Formula, Space group, System, Method, Remark, Result
2H-WS2, P63/mmc, "complex of a N dopant on a S site and a Cl dopant on a S site, 2H polytype, at the measured lattice, charge 0, C3v symmetry, local vibrational mode: the highest of 3, 2-fold degenerate", GGA-PBEsol, -, harmonic vibrational frequency 625 cm-1
monoclinic HfO2, P21/c, "complex of a Lu dopant on a Hf site and a C dopant on an O site, charge +2, at a 3-fold site of O, C1 symmetry, local vibrational mode: the highest of 2, mainly a stretch of O-C", r2SCAN meta-GGA, "its lab check passed, but had no case like this", harmonic vibrational frequency 1074 cm-1; harmonic vibrational wavenumber after ¹²C → ¹³C isotopic substitution of the defect's C 1048 cm-1; harmonic wavenumber after ¹⁶O → ¹⁸O isotopic substitution of one oxygen atom 1.37 Å from the defect's carbon 1054 cm-1
"hydroxylated α-cristobalite SiO2(101) (single silanols, 4.9 OH/nm²)", -, "band of the Hf-O stretch of OH bonded to Hf (the 3rd highest in wavenumber of 3 such; 2 modes per cell) at the reacting site before the step Hf-O-H* + SiCl4 → Hf-O-SiCl3* + HCl (earlier: HfCl4 binds at O-H and loses Cl as HCl, then H2O replaces the grafted group's Cl with OH, releasing HCl (three times)), 1.6 nm² per periodic cell", rev-vdW-DF2, such values missed their lab check in r2SCAN+rVV10, intensity-weighted centroid of the harmonic frequencies 531 cm-1
α-Al2O3, R-3c, "C on Al's site next to Ca on Al's site, charge 0, C1 symmetry, local vibrational mode: the 2nd highest of 3", r2SCAN meta-GGA, "its lab check passed, but had no case like this", harmonic vibrational frequency 1355 cm-1; harmonic vibrational wavenumber after ¹²C → ¹³C isotopic substitution of the defect's C 1318 cm-1; harmonic wavenumber after ¹⁶O → ¹⁸O isotopic substitution of one oxygen atom 1.29 Å from the defect's carbon 1343 cm-1
clean Si(001)-(2×1) surface, -, "band of the rock of SbH2 bonded to Si (one mode per cell) at the reacting site after the step SbH3(g) → SbH2* + H* (at the two atoms of one dimer (bare Si and bare Si)), 2.4 nm² per periodic cell", r2SCAN+rVV10, the product may have lower forms, harmonic frequency 535 cm-1; harmonic wavenumber ν̃ of the deuterated analogue (D instead of H) 414 cm-1
gaseous HfCl2I⁻, -, "singlet, anion of: dichloroiodohafnium", ωB97X-D3(BJ), -, harmonic vibrational frequency of mode 1 of 6 (ascending order) 26 cm-1; harmonic vibrational frequency of mode 2 of 6 (ascending order) 53 cm-1; harmonic vibrational frequency of mode 3 of 6 (ascending order) 64 cm-1; harmonic vibrational frequency of mode 4 of 6 (ascending order) 173 cm-1; harmonic vibrational frequency of mode 5 of 6 (ascending order) 325 cm-1; harmonic vibrational frequency of mode 6 of 6 (ascending order) 329 cm-1
Si2N2O, Cmc21, "Al on Si's site next to interstitial H, charge 0, C1 symmetry, local vibrational mode: the highest of 2, mainly a stretch of N-H", r2SCAN meta-GGA, -, harmonic vibrational frequency 3302 cm-1; wavenumber ν̃ in the harmonic approximation for ²H on the defect's H site 2409 cm-1; ν̃_harm (¹⁴N → ¹⁵N at an N 1.03 Å from the defect H) 3295 cm-1
gaseous PbH3, -, name: lead trihydride, ωB97X-D3(BJ), -, harmonic vibrational frequency of mode 1 of 6 (ascending order) 644 cm-1; harmonic vibrational frequency of mode 2 of 6 (ascending order) 645 cm-1; harmonic vibrational frequency of mode 3 of 6 (ascending order) 655 cm-1; harmonic vibrational frequency of mode 4 of 6 (ascending order) 1762 cm-1; harmonic vibrational frequency of mode 5 of 6 (ascending order) 1824 cm-1; harmonic vibrational frequency of mode 6 of 6 (ascending order) 1824 cm-1
clean Cu(111) surface, -, "band of the bend of CH bonded to two C (the 3rd highest in wavenumber of 8 such; 2 modes per cell) at the reacting site after the step aniline → NHPh* + H* (aniline dissociates at a bond to H), 0.9 nm² per periodic cell", GGA-PBEsol, such values missed their lab check in r2SCAN+rVV10; the product may have lower forms, intensity-weighted centroid of the harmonic frequencies 1130 cm-1
Ge(110) surface with all other sites capped by H, -, "band of the antisymmetric deformation of GeH3 bonded to Ge (2 modes per cell) at the reacting site before the step GeH3* → GeH* + H2(g) (at two bonded surface atoms (Ge-GeH3 and Ge-H)), 1.4 nm² per periodic cell", r2SCAN+rVV10, -, intensity-weighted centroid of the harmonic frequencies 874 cm-1; harmonic wavenumber ν̃ of the deuterated analogue (D instead of H) 621 cm-1
α-GaN, -, "complex of interstitial H and an Al dopant on a Ga site, charge +1, Cs symmetry, local vibrational mode: the 5th highest of 6, in a phonon gap", r2SCAN meta-GGA, "its lab check passed, but had no case like this", harmonic vibrational frequency 397 cm-1
clean Si0.5Ge0.5(001)-2×1, -, "band of the rock of GeH3 bonded to Si (mixed with the motion of the slab's own bonds; 2 modes per cell) at the reacting site after the step GeH4(g) → GeH3* + H* (at the two atoms of one dimer (bare Si and bare Si)), 2.5 nm² per periodic cell", rev-vdW-DF2, the product may have lower forms, intensity-weighted centroid of the harmonic frequencies 447 cm-1
monoclinic ZrO2, P21/c, "C on O's site next to Si on Zr's site, charge +2, at a 3-fold site of O, C1 symmetry, local vibrational mode: the highest of 2", r2SCAN meta-GGA, "its lab check passed, but had no case like this", harmonic vibrational frequency 1032 cm-1; harmonic vibrational wavenumber after ¹²C → ¹³C isotopic substitution of the defect's C 1006 cm-1; harmonic wavenumber for ²⁸Si → ³⁰Si isotopic substitution at the Si atom of the defect 1030 cm-1; harmonic wavenumber after ¹⁶O → ¹⁸O isotopic substitution of one oxygen atom 1.42 Å from the defect's carbon 1023 cm-1
4H-SiC(0001) with each surface Si atom singly terminated by hydrogen, -, "band of the bend of SiH bonded to three C (8 modes per cell) at the reacting site after the step Si-H* + MoO2Cl2 → Si-MoO2Cl* + HCl, 1.0 nm² per periodic cell", r2SCAN+rVV10, "the product may have lower forms; less sure, as it couples to atoms that were held", intensity-weighted centroid of the harmonic frequencies 794 cm-1; harmonic wavenumber ν̃ of the deuterated analogue (D instead of H) 595 cm-1
gaseous GeClI, -, name: chloroiodogermylene, ωB97X-D3(BJ), -, harmonic vibrational frequency of mode 1 of 3 (ascending order) 123 cm-1; harmonic vibrational frequency of mode 2 of 3 (ascending order) 260 cm-1; harmonic vibrational frequency of mode 3 of 3 (ascending order) 409 cm-1
AlN(10-10) passivated with one NH2 group on every outermost Al and one H atom on every outermost N, -, "band of the bend of NH bonded to three Al (the 3rd highest in wavenumber of 3 such; 2 modes per cell) at the reacting site after the step N-H* + HfCl4 → N-HfCl3* + HCl, 0.9 nm² per periodic cell", r2SCAN+rVV10, noisy force constants; the product may have lower forms, intensity-weighted centroid of the harmonic frequencies 931 cm-1; harmonic wavenumber ν̃ of the deuterated analogue (D instead of H) 739 cm-1